Task: estimate the transition-state theory on r²SCAN+rVV10 result for the reaction Ru(tmm)(CO)3 → Ru(tmm)(CO)2* + CO* (Ru(tmm)(CO)3 = tricarbonyl(trimethylenemethane)ruthenium) at a full inhibitor layer of thiophene (bound by thiophene → C4H4S*; 2.5 per nm²), less one molecule per cell, on bare Ru(0001) (1.57 nm² cell, gas at 10 Pa) (remark: not checked against measurements; from a constrained structure, not a true saddle; the inhibitors move aside, over an unknown barrier; the top may be a constrained point on the way into the layer; with estimated vibrations).
Answer: log10(r_net / s⁻¹) per site at 150 °C, competing reactions neglected 3.5, log10(r_net / s⁻¹) per site at 250 °C, competing reactions neglected 2.7 and log10(r_net / s⁻¹) per site at 350 °C, competing reactions neglected 2.1

Q: What does transition-state theory on rev-vdW-DF2//r²SCAN+rVV10 give for the reaction O-H* + MoO2Cl2 → O-MoO2Cl* + HCl at a full inhibitor layer of butylphosphonic acid (bound by BuPO3H2 + OH* → PC4H10O3* + H2O; 3.3 per nm²) on amorphous HfO2 with 6.7 OH/nm² (1.19 nm² cell, gas at 10 Pa) (remark: not checked against measurements; one patch of a glass that a learned potential made; with estimated vibrations)?
A: The log10(r_net / s⁻¹) per site at 250 °C, competing reactions neglected is -4.7, the log10(r_net / s⁻¹) per site at 400 °C, competing reactions neglected is -3.8 and the log10(r_net / s⁻¹) per site at 550 °C, competing reactions neglected is -3.2.

Task: estimate the transition-state theory on optB88-vdW//r²SCAN+rVV10 result for the reaction Ru(dmbd)(CO)2* + H2 → Ru(dmbd)(CO)(H2)* + CO on β-Si3N4(0001) with 6.0 OH and 6.0 NH per nm², carrying the product of Ru(dmbd)(CO)3 → Ru(dmbd)(CO)2* + CO (1.50 nm² cell, gas at 10 Pa) (remark: not checked against measurements; the adsorbed and transition states count from slightly different forms of the surface; the reference surface relaxed to a lower form; the slab has a lower form).
Answer: log10(r_net / s⁻¹) per site at 150 °C, competing reactions neglected -16.4, log10(r_net / s⁻¹) per site at 250 °C, competing reactions neglected -12.7, log10(r_net / s⁻¹) per site at 350 °C, competing reactions neglected -10.1 and log10(r_net / s⁻¹) per site at 450 °C, competing reactions neglected -8.3

Q: What does transition-state theory on rev-vdW-DF2//r²SCAN+rVV10 give for the reaction Mo(cht)(CO)3 → Mo(cht)(CO)2* + CO* (Mo(cht)(CO)3 = tricarbonyl(cycloheptatriene)molybdenum) at a full inhibitor layer of aniline (bound by aniline → C6H6N* + ½ H2; 2.6 per nm²) on clean Mo(110) (1.54 nm² cell, gas at 10 Pa) (remark: not checked against measurements; a higher saddle may lie on the way; from a constrained structure, not a true saddle; its electronic state is in doubt; with estimated vibrations)?
A: The log10(r_net / s⁻¹) per site at 150 °C, competing reactions neglected is -20.2, the log10(r_net / s⁻¹) per site at 250 °C, competing reactions neglected is -17.2 and the log10(r_net / s⁻¹) per site at 350 °C, competing reactions neglected is -15.7.

Task: estimate the transition-state theory on rev-vdW-DF2//r²SCAN+rVV10 result for the reaction [C2H3O2]* + Mo(PhEt)2 → [C2H3O2]Mo(PhEt)* + PhEt (Mo(PhEt)2 = bis(ethylbenzene)molybdenum) at a full inhibitor layer of acetic acid (bound by AcOH + OH* → C2H3O2* + H2O; 3.4 per nm²) on amorphous SiO2 with 4.1 OH/nm² (1.45 nm² cell, gas at 10 Pa) (remark: not checked against measurements; from a constrained structure, not a true saddle; one patch of a glass that a learned potential made; the separated products may be too high; the slab has a lower form; with estimated vibrations).
Answer: log10(r_net / s⁻¹) per site at 150 °C, competing reactions neglected -20.6, log10(r_net / s⁻¹) per site at 250 °C, competing reactions neglected -17.0 and log10(r_net / s⁻¹) per site at 350 °C, competing reactions neglected -14.6

Task: estimate the transition-state theory on optB88-vdW//r²SCAN+rVV10 result for the reaction O-H* + HfCp(OMe)3 → O-Hf(C5H5)(OMe)2* + MeOH (HfCp(OMe)3 = (cyclopentadienyl)trimethoxohafnium) on amorphous Al2O3 with 7.2 OH/nm² (1.11 nm² cell, gas at 10 Pa) (remark: r2SCAN+rVV10 missed its lab check on sticking probabilities; a lower path may exist; one patch of a glass that a learned potential made; the slab has a lower form).
Answer: log10(r_net / s⁻¹) per site at 150 °C, competing reactions neglected 4.1, log10(r_net / s⁻¹) per site at 250 °C, competing reactions neglected 4.1, log10(r_net / s⁻¹) per site at 350 °C, competing reactions neglected 4.1 and log10(r_net / s⁻¹) per site at 450 °C, competing reactions neglected 4.0

Task: estimate the transition-state theory on rev-vdW-DF2//r²SCAN+rVV10 result for the reaction Mo(NMe2)4 → C8H23MoN4* + H* (by C-H scission; Mo(NMe2)4 = tetrakis(dimethylamido)molybdenum) at a full inhibitor layer of acetylacetone (enol) (bound by Hacac → C5H7O2* + ½ H2; 2.7 per nm²) on clean W(110) (1.48 nm² cell, gas at 10 Pa) (remark: not checked against measurements; a product has no bond to the surface, and might desorb; assumes that the H is carried off; with estimated vibrations).
Answer: log10(r_net / s⁻¹) per site at 150 °C, competing reactions neglected -19.8, log10(r_net / s⁻¹) per site at 250 °C, competing reactions neglected -17.2 and log10(r_net / s⁻¹) per site at 350 °C, competing reactions neglected -15.4

Task: estimate the transition-state theory on rev-vdW-DF2//r²SCAN+rVV10 result for the reaction Hf(NMe2)4 → C8H23HfN4* + H* (by C-H scission; Hf(NMe2)4 = tetrakis(dimethylamido)hafnium) at a full inhibitor layer of acetic acid (bound by AcOH → C2H3O2* + ½ H2; 6.7 per nm²), less one molecule per cell, on clean Cu(111) (1.48 nm² cell, gas at 10 Pa) (remark: not checked against measurements; a product has no bond to the surface, and might desorb; assumes that the H is carried off; with estimated vibrations).
Answer: log10(r_net / s⁻¹) per site at 150 °C, competing reactions neglected -12.6, log10(r_net / s⁻¹) per site at 250 °C, competing reactions neglected -11.3 and log10(r_net / s⁻¹) per site at 350 °C, competing reactions neglected -10.3

Q: What does transition-state theory on optB88-vdW//r²SCAN+rVV10 give for the reaction C4H9S* + H2O → BuSH + OH* at a full inhibitor layer of butanethiol (bound by BuSH → C4H9S* + ½ H2; 5.6 per nm²) on clean TiN(100) surface (1.78 nm² cell, gas at 10 Pa) (remark: r2SCAN+rVV10 missed its lab check on layers' densities and losses; includes a rearrangement of the surface; the loss may only thin the layer)?
A: The log10(r_net / s⁻¹) per site at 150 °C, competing reactions neglected is 4.6, the log10(r_net / s⁻¹) per site at 250 °C, competing reactions neglected is 4.7, the log10(r_net / s⁻¹) per site at 350 °C, competing reactions neglected is 4.6 and the log10(r_net / s⁻¹) per site at 450 °C, competing reactions neglected is 4.5.

Q: What does transition-state theory on r²SCAN+rVV10 give for the reaction C5H13O3Si* + H* → C5H14O3Si at a full inhibitor layer of trimethoxy(propyl)silane (bound by Si(nPr)(OMe)3 + H* → SiC5H13O2* + CH4O; 2.0 per nm²) on amorphous TiO2 with 4.1 OH per nm² (1.46 nm² cell) (remark: this method missed its lab check on layers' densities and losses; one patch of a glass that a learned potential made; the loss may only thin the layer; with estimated vibrations)?
A: The log10(r_net / s⁻¹) per site at 150 °C, competing reactions neglected is -11.0, the log10(r_net / s⁻¹) per site at 250 °C, competing reactions neglected is -5.1, the log10(r_net / s⁻¹) per site at 350 °C, competing reactions neglected is -1.1 and the log10(r_net / s⁻¹) per site at 450 °C, competing reactions neglected is 1.8.